Task: estimate the r²SCAN result for Mg2Ni6C (space group Fm-3m).
Answer: g(E_F) 0.095 per eV per atom

Task: estimate the r2SCAN shifted to the HSE06 gap + spin-orbit coupling result for Cs2PoBr6 (space group Fm-3m).
Answer: static refractive index n(0) 2.17, electronic part of the relative permittivity (ε_el) 4.71, optical constant n at 589 nm 2.45, photon energy at which the direct absorption coefficient reaches 1 μm⁻¹ 2.57 eV, calculated E_onset − E_g 0.18 eV and photon energy at which the direct absorption coefficient reaches 10 μm⁻¹ 2.67 eV

Q: What does r2SCAN+rVV10 shifted to the HSE06 gap give for Sr2CdAs2 (space group Cmc21)?
A: The calculated E_onset − E_g is 0.17 eV, the photon energy at which the direct absorption coefficient reaches 10 μm⁻¹ is 2.30 eV, the α at 589 nm (direct transitions only) is 5.3 per μm and the limiting efficiency of a 0.5-micrometre-thick solar cell based on the direct absorption spectrum is 27.9 %.

Q: What does r²SCAN give for orthorhombic Pd₄YAs₂ (space group Cmmm, #65)?
A: The bandwidth of hyperbolic dispersion is 0.00 eV and the average interband contribution to Im(ε) in the 800–2500 nm range is 31.

Task: estimate the r²SCAN result for NiRhZn (space group P-3m1).
Answer: bandwidth of hyperbolic dispersion 0.00 eV and average interband contribution to Im(ε) in the 800–2500 nm range 49

Q: What does r²SCAN give for orthorhombic In₃Au₂CuY₂Ca (space group Amm2, #38)?
A: The Ca-3d N(E_F) per eV per Ca atom is 0.40, the Y-4d N(E_F) per eV per Y atom is 0.72, the Cu-3d N(E_F) per eV per Cu atom is 0.063, the Au-5d N(E_F) per eV per Au atom is 0.059, the In-5s N(E_F) per eV per In atom is 0.038 and the In-5p N(E_F) per eV per In atom is 0.40.

Task: estimate the r²SCAN result for monoclinic FeY₃Se (space group P2₁/m, #11).
Answer: g(E_F) 0.52 per eV per atom

Measurements on Os2Gd (P63/mmc) find a saturation moment per atom of 2.24 μB.
Task: estimate the r²SCAN result for C14 Laves phase Os₂Gd.
Answer: total magnetic moment per atom 2.22 μB/atom

Q: What does r²SCAN give for Y2PtGa10 (space group I4/mmm)?
A: The electron occupation of the 4p subshell per gallium atom is 2.2 and the occupied Ga 4p band centre relative to E_F is -4.16 eV.

Task: estimate the r²SCAN result for orthorhombic NiHfGe (space group Pnma, #62).
Answer: ⟨q_Bader⟩(Hf) 1.59 e, ⟨q_Bader⟩(Ni) -0.50 e and ⟨q_Bader⟩(Ge) -1.09 e

Q: What does r²SCAN give for PdCu3 (space group I4/mmm)?
A: The Drude plasma energy ħΩ_p is 7.21 eV, the root-mean-square Fermi velocity is 8.99 ×10⁵ m/s, the ρλ is 8.77 ×10⁻¹⁶ Ω m², the minimum plasma frequency is 7.00 eV, the highest plasma frequency ω_p in any direction is 7.61 eV and the ρλ along the most favorable axis is 7.81 ×10⁻¹⁶ Ω m².

Task: estimate the r²SCAN result for tetragonal MgCa₃S₄ (space group P4/mmm, #123).
Answer: elastic modulus c11 120 GPa, elastic modulus c12 42.5 GPa, elastic modulus c13 28.1 GPa, elastic modulus c33 140 GPa, elastic modulus c44 38.8 GPa and elastic modulus c66 55.6 GPa

Q: What does r²SCAN give for tetragonal Ni₄Co₃ (space group I4/mmm, #139)?
A: The interband part of Im ε(ω) at a photon energy of 3 eV is 13 and the interband part of Im ε(ω) at a photon energy of 5 eV is 4.0.

Task: estimate the r²SCAN result for tetragonal Sn₄Au₄ZrHf₂ (space group I4̄2m, #121).
Answer: ⟨V_Bader⟩(Hf) 15.5 Å³, ⟨V_Bader⟩(Zr) 15.4 Å³, ⟨V_Bader⟩(Au) 28.7 Å³ and ⟨V_Bader⟩(Sn) 25.9 Å³

Task: estimate the r²SCAN result for rhombohedral Al₈GdEu₃ (space group R3m, #160).
Answer: total magnetic moment per atom 0.00 μB/atom

Task: estimate the r²SCAN result for monoclinic HgBaNa₂F₈ (space group P2/m, #10).
Answer: ΔE to next VB (same spin) 0.12 eV